aqueous conversion of [Hf(C3H2O4)(OH)2(H2O)3] (distorted pentagonal bipyramidal, singlet, ligand bound by 2 carboxyl O) to [Hf(C3H2O4)(OH)2(H2O)2] (octahedral, singlet, ligand bound by 2 carboxyl O), balanced by liquid water; ligand, in any protonation state: malonate by ωB97M-V/SMD//B3LYP-D4 with no outer waters (remark: not checked against measurements) → standard Gibbs energy change at 25 °C -10.5 kJ/mol
aqueous conversion of [Al(C2H5O7P2)(H2O)4] (octahedral, singlet, ligand bound by 2 phosphoryl O, protonated at alcohol O and phosphoryl O) to [Al(C2H6O7P2)(OH)(H2O)3] (octahedral, singlet, ligand bound by 2 phosphoryl O, protonated at alcohol O and phosphoryl O ×2), balanced by liquid water; ligand, in any protonation state: 1-hydroxyethane-1,1-diphosphonate by ωB97M-V/SMD//B3LYP-D4 with 12 explicit outer waters and a learned potential's vibrations (remark: not checked against measurements; unsure by about 10 kJ/mol) → standard Gibbs energy change at 25 °C 35.0 kJ/mol
aqueous conversion of [TaO(C2H4NO2)(OH)2(H2O)] (distorted octahedral, singlet, ligand bound by 1 amine N and 1 carboxyl O) to [Ta(C2H5NO2)(OH)5] (octahedral, singlet, ligand bound by 1 carboxyl O, protonated at amine N), balanced by liquid water; ligand, in any protonation state: glycinate by PBE0-D3(BJ)/SMD//B3LYP-D4 with no outer waters (remark: not checked against measurements) → standard Gibbs energy change at 25 °C 12.9 kJ/mol
aqueous conversion of [Pb(NO3)(OH)(H2O)3] (pentagonal pyramidal, singlet, ligand bound by 2 O) to [Pb(NO3)(OH)(H2O)] (seesaw, singlet, ligand bound by 2 O), balanced by liquid water; ligand, in any protonation state: nitrate by ωB97M-V/SMD//B3LYP-D4 with 12 explicit outer waters and a learned potential's vibrations (remark: not checked against measurements; unsure by about 10 kJ/mol) → standard Gibbs energy change at 25 °C 14.0 kJ/mol
aqueous conversion of [HfCl(OH)4(H2O)]⁻ (octahedral, singlet) to [HfCl(OH)4(H2O)2]⁻ (pentagonal bipyramidal, singlet), liquid water as the balancing species by ωB97M-V/SMD//B3LYP-D4 with 12 explicit outer waters and a learned potential's vibrations (remark: not checked against measurements; unsure by about 10 kJ/mol) → standard Gibbs energy change at 25 °C 27.0 kJ/mol
the aqueous conversion of [Zn(C2H3O2)(H2O)5]⁺ (octahedral, singlet, ligand bound by 1 carboxyl O) to [Zn(C2H3O2)(H2O)3]⁺ (trigonal bipyramidal, singlet, ligand bound by 2 carboxyl O), balanced by liquid water; ligand, in any protonation state: acetate by r²SCAN-D4/SMD//B3LYP-D4 with no outer waters (remark: not checked against measurements) → standard Gibbs energy change at 25 °C 15.0 kJ/mol
the aqueous conversion of [Cu(C6H4NO2)(H2O)4]⁺ (octahedral, doublet, ligand bound by 1 carboxyl O and 1 ring N) to [Cu(C6H4NO2)(H2O)2]⁺ (square planar, doublet, ligand bound by 1 carboxyl O and 1 ring N), balanced by liquid water; ligand, in any protonation state: picolinate by r²SCAN-D4/SMD//B3LYP-D4 with no outer waters (remark: not checked against measurements) → standard Gibbs energy change at 25 °C 11.2 kJ/mol
the aqueous conversion of [Mg(HO2)(H2O)5]⁺ (octahedral, singlet, ligand bound by 1 O, protonated at O) to [Mg(HO2)(H2O)4]⁺ (trigonal bipyramidal, singlet, ligand bound by 1 O, protonated at O), balanced by liquid water; ligand, in any protonation state: peroxide by ωB97M-V/SMD//B3LYP-D4 with no outer waters (remark: not checked against measurements) → standard Gibbs energy change at 25 °C 7.9 kJ/mol
aqueous conversion of [In(NH3)5(H2O)]³⁺ (octahedral, singlet) to [In(NH3)5]³⁺ (trigonal bipyramidal, singlet), liquid water as the balancing species by PBE0-D3(BJ)/SMD//B3LYP-D4 with no outer waters (remark: not checked against measurements) → standard Gibbs energy change at 25 °C 12.1 kJ/mol
the aqueous conversion of [CuF(H2O)2] (T-shaped, singlet) to [CuF(H2O)] (linear, singlet), balanced by liquid water by ωB97M-V/SMD//B3LYP-D4 with no outer waters (remark: not checked against measurements) → standard Gibbs energy change at 25 °C -6.1 kJ/mol
aqueous conversion of [Ni(C2H3O2)(H2O)5]⁺ (octahedral, triplet, ligand bound by 1 carboxyl O) to [Ni(C2H3O2)(H2O)4]⁺ (octahedral, triplet, ligand bound by 2 carboxyl O), balanced by liquid water; ligand, in any protonation state: acetate by ωB97M-V/SMD//B3LYP-D4 with no outer waters (remark: not checked against measurements) → standard Gibbs energy change at 25 °C 4.4 kJ/mol
aqueous conversion of [ZrF2(OH)2(H2O)2] (distorted octahedral, singlet) to [ZrF2(OH)2(H2O)3] (pentagonal bipyramidal, singlet), liquid water as the balancing species by LC-ωPBE-D3(BJ)/SMD//B3LYP-D4 with no outer waters (remark: not checked against measurements) → standard Gibbs energy change at 25 °C 31.0 kJ/mol
aqueous-phase transformation of the distorted octahedral complex [TaO(OH)$_{3}$(H$_{2}$O)$_{2}$] into the trigonal bipyramidal complex [Ta(OH)$_{5}$] (both singlets), liquid water as the balancing species by LC-ωPBE-D3(BJ)/SMD//B3LYP-D4 with no outer waters (remark: not checked against measurements) → standard Gibbs energy change at 25 °C -0.5 kJ/mol
the aqueous conversion of [Co(HO2)(O2)(H2O)4] (octahedral, quintet, ligand bound by 2 O, protonated at O) to [Co(HO2)(O2)(H2O)3] (trigonal bipyramidal, quintet, ligand bound by 2 O, protonated at O), balanced by liquid water; ligand, in any protonation state: peroxide by ωB97M-V/SMD//B3LYP-D4 with no outer waters (remark: not checked against measurements; a ligand is largely a radical, so the oxidation state is only formal) → standard Gibbs energy change at 25 °C 13.7 kJ/mol
aqueous conversion of [Ru(C2H3O2)(H2O)5]⁺ (octahedral, singlet, ligand bound by 1 carboxyl O) to [Ru(C2H3O2)(H2O)4]⁺ (octahedral, singlet, ligand bound by 2 carboxyl O), balanced by liquid water; ligand, in any protonation state: acetate by PBE0-D3(BJ)/SMD//B3LYP-D4 with no outer waters (remark: not checked against measurements) → standard Gibbs energy change at 25 °C 15.2 kJ/mol
the aqueous conversion of [Co(CH3S)(H2O)5]⁺ (octahedral, quartet, ligand bound by 1 thiol S) to [Co(CH3S)(H2O)3]⁺ (tetrahedral, quartet, ligand bound by 1 thiol S), balanced by liquid water; ligand, in any protonation state: methanethiolate by PBE0-D3(BJ)/SMD//B3LYP-D4 with no outer waters (remark: not checked against measurements) → standard Gibbs energy change at 25 °C 0.8 kJ/mol
the aqueous conversion of [Si(C7H4O3)(OH)3]⁻ (trigonal bipyramidal, singlet, ligand bound by 1 carboxyl O and 1 phenolic O) to [SiO(C7H4O3)(OH)]⁻ (tetrahedral, singlet, ligand bound by 1 carboxyl O and 1 phenolic O), balanced by liquid water; ligand, in any protonation state: salicylate by LC-ωPBE-D3(BJ)/SMD//B3LYP-D4 with no outer waters (remark: not checked against measurements) → standard Gibbs energy change at 25 °C 25.0 kJ/mol
aqueous conversion of [CeF4(H2O)2]⁻ (distorted octahedral, doublet) to [CeF4(H2O)3]⁻ (capped trigonal prismatic, doublet), liquid water as the balancing species by LC-ωPBE-D3(BJ)/SMD//B3LYP-D4 with no outer waters (remark: not checked against measurements) → standard Gibbs energy change at 25 °C 15.4 kJ/mol
aqueous conversion of [Co(HO2)(OH)(H2O)4] (octahedral, quartet, ligand bound by 1 O, protonated at O) to [Co(H2O2)(OH)2(H2O)2] (trigonal bipyramidal, quartet, ligand bound by 1 OH, protonated at O and coordinated O), balanced by liquid water; ligand, in any protonation state: peroxide by LC-ωPBE-D3(BJ)/SMD//B3LYP-D4 with no outer waters (remark: not checked against measurements) → standard Gibbs energy change at 25 °C -4.4 kJ/mol
aqueous conversion of [Mg(C2H3O2)(H2O)5]⁺ (octahedral, singlet, ligand bound by 1 carboxyl O) to [Mg(C2H3O2)(H2O)4]⁺ (octahedral, singlet, ligand bound by 2 carboxyl O), balanced by liquid water; ligand, in any protonation state: acetate by ωB97M-V/SMD//B3LYP-D4 with no outer waters (remark: not checked against measurements) → standard Gibbs energy change at 25 °C 4.0 kJ/mol
aqueous conversion of [In(NO3)(H2O)5]²⁺ (octahedral, singlet, ligand bound by 1 O) to [In(NO3)(H2O)5]²⁺ (pentagonal bipyramidal, singlet, ligand bound by 2 O), ligand, in any protonation state: nitrate by r²SCAN-D4/SMD//B3LYP-D4 with no outer waters (remark: not checked against measurements) → standard Gibbs energy change at 25 °C -5.8 kJ/mol
aqueous conversion of [Mg(NH2OH)(OH)(H2O)4]⁺ (octahedral, singlet, ligand bound by 1 amine N, protonated at O on N) to [Mg(NH2OH)(OH)(H2O)3]⁺ (trigonal bipyramidal, singlet, ligand bound by 1 amine N, protonated at O on N), balanced by liquid water; ligand, in any protonation state: hydroxylamine by ωB97M-V/SMD//B3LYP-D4 with no outer waters (remark: not checked against measurements) → standard Gibbs energy change at 25 °C 20.0 kJ/mol
aqueous conversion of [Ta(C2H3O2)(OH)4(H2O)] (octahedral, singlet, ligand bound by 1 carboxyl O) to [Ta(C2H3O2)(OH)4] (octahedral, singlet, ligand bound by 2 carboxyl O), balanced by liquid water; ligand, in any protonation state: acetate by ωB97M-V/SMD//B3LYP-D4 with no outer waters (remark: not checked against measurements) → standard Gibbs energy change at 25 °C 6.8 kJ/mol
aqueous conversion of [Al(C6H4O2)(H2O)4]⁺ (octahedral, singlet, ligand bound by 2 phenolic O) to [Al(C6H5O2)(OH)(H2O)4]⁺ (octahedral, singlet, ligand bound by 1 phenolic O, protonated at phenolic O), balanced by liquid water; ligand, in any protonation state: catecholate by ωB97M-V/SMD//B3LYP-D4 with no outer waters (remark: not checked against measurements) → standard Gibbs energy change at 25 °C 32.5 kJ/mol